Within r²SCAN molecular dynamics, the recoil ejection of O from the surface of fluorinated α-Al$_2$O$_3$(0001), 15.3 F nm⁻² in bridging sites (kick 25° from the outward normal at a random open azimuth to the O atom, which has 4 O-Al bonds to the surface and lies 2.07 Å below the highest atom, 1.37 nm² cell at 0 K, one trajectory after a recoil of 20.51 eV) is found to have an increase in potential energy at t = 67.84 fs of 16.79 eV, an increase in potential energy at t = 85.84 fs of 16.46 eV and an increase in potential energy at t = 103.58 fs of 15.67 eV.

Within r²SCAN molecular dynamics, the recoil ejection of CuBr from the surface of initially clean Cu(111) with 4.6 Br atoms added per nm² (kick along the outward normal to the group CuBr as a whole with ligands that it shared with its neighbours, which has 9 Cu-Cu and 2 Br-Cu bonds to the surface and whose Cu lies 2.02 Å below the highest atom, 0.66 nm² cell at 0 K, one trajectory after a recoil of 5.127 eV) is found to have an increase in potential energy at t = 22.05 fs of 0.63 eV, an increase in potential energy at t = 43.8 fs of 1.37 eV, an increase in potential energy at t = 66.62 fs of 2.03 eV, an increase in potential energy at t = 93.24 fs of 2.85 eV, an increase in potential energy at t = 128.9 fs of 3.46 eV and an increase in potential energy at t = 168.9 fs of 3.90 eV.

Within r²SCAN molecular dynamics, one impact of a neutral 50 eV Ar atom on monolayer hexagonal BN (h-BN), freestanding (incident at 75° from the normal, on a line that passes 1.94 Å from N at the top and 1.56 Å from B at the top, slab at 0 K, depths below the host's highest atom, negative above it) (remark: one trajectory, not a mean) is found to have an increase in potential energy at t = 25.9 fs of 0.46 eV, an increase in potential energy at t = 30.1 fs of 0.80 eV, an increase in potential energy at t = 51.5 fs of 3.06 eV, an increase in potential energy at t = 69.1 fs of 2.32 eV, an increase in potential energy at t = 95.5 fs of 1.85 eV and an increase in potential energy at t = 117.4 fs of 2.07 eV.

Within r²SCAN molecular dynamics, the recoil ejection of GeO from the surface of initially bare Ge(100), with buckled dimers (p(2×2)), then modified (added O: 6.3 per nm²) (kick along the outward normal to the group GeO as a whole with ligands that it shared with its neighbours, which has 1 Ge-O and 1 O-Ge bonds to the surface and whose Ge is outermost, 1.28 nm² cell at 0 K, one trajectory after a recoil of 7.037 eV) is found to have an increase in potential energy at t = 14.9 fs of 1.84 eV, an increase in potential energy at t = 32.14 fs of 3.61 eV, an increase in potential energy at t = 56.14 fs of 4.53 eV, an increase in potential energy at t = 86.14 fs of 4.98 eV, an increase in potential energy at t = 125.14 fs of 5.34 eV and an increase in potential energy at t = 170.14 fs of 5.57 eV.

One impact of a neutral 25 eV Ar atom on initially bare monoclinic HfO2(-111), after adding 10.7 HCl per nm² (incident along the normal, on a line that passes 1.65 Å from Cl 1.4 Å below the top and 0.67 Å from H 4.0 Å below the top, slab at 0 K, depths below the host's highest atom, negative above it) was studied in r²SCAN molecular dynamics (remark: the total energy wasn't well conserved; one trajectory, not a mean), where its increase in potential energy at t = 36.9 fs equals 0.43 eV, its increase in potential energy at t = 42.9 fs equals 1.18 eV, its increase in potential energy at t = 79.1 fs equals 9.95 eV, its increase in potential energy at t = 183.7 fs equals 13.95 eV, its increase in potential energy at t = 365.9 fs equals 10.22 eV and its increase in potential energy at t = 504 fs equals 8.33 eV.

Within r²SCAN molecular dynamics, the recoil ejection of Mo from the surface of initially bare Mo(110), then modified (added H: 10.7 per nm²) (kick along the outward normal to the Mo atom, which has 10 Mo-Mo and 3 Mo-H bonds to the surface and lies 1.06 Å below the highest atom, 0.84 nm² cell at 0 K, one trajectory after a recoil of 8.651 eV) is found to have an increase in potential energy at t = 134.95 fs of 7.44 eV, an increase in potential energy at t = 176.72 fs of 7.65 eV and an increase in potential energy at t = 229.45 fs of 7.74 eV.

One impact of a neutral 50 eV Ar atom on α-quartz SiO$_2$(0001) with 9.7 geminal silanols per nm² and an OH-for-Cl exchange density of 9.7 nm⁻² (incident along the normal, aimed at a point 0.1 Å from the highest Si atom, on a line that passes 1.31 Å from Cl 1.5 Å above the top and 0.10 Å from Si at the top, slab at 0 K, depths below the host's highest atom, negative above it) was studied in r²SCAN molecular dynamics (remark: one trajectory, not a mean), where its increase in potential energy at t = 207.8 fs equals 25.79 eV and its increase in potential energy at t = 499.3 fs equals 16.67 eV.

Within r²SCAN molecular dynamics, the recoil ejection of SiBr from the surface of slab of Si(100)-(2×1) with each dimer atom capped by one H and 6.8 caps per nm² subsequently exchanged for Br (kick along the outward normal to the group SiBr as a whole, which has 3 Si-Si bonds to the surface and whose Si lies 2.10 Å below the highest atom, 1.18 nm² cell at 0 K, one trajectory after a recoil of 16.44 eV) is found to have an increase in potential energy at t = 9.62 fs of 0.92 eV, an increase in potential energy at t = 19.75 fs of 2.69 eV, an increase in potential energy at t = 30.22 fs of 4.42 eV, an increase in potential energy at t = 43.05 fs of 5.61 eV, an increase in potential energy at t = 54.62 fs of 6.50 eV and an increase in potential energy at t = 66.84 fs of 7.49 eV.